DFT results

Compound	Space group	System	Theory	avg. NN distance r_NN [Å]	Minimum distance from O to its nearest neighbors [Å]	Maximum first-shell bond length around oxygen [Å]
α-Bi2SeO5	Aem2	+5.4% shear strain between [001] and [100]	r²SCAN+D3(BJ)	1.928	1.695	2.455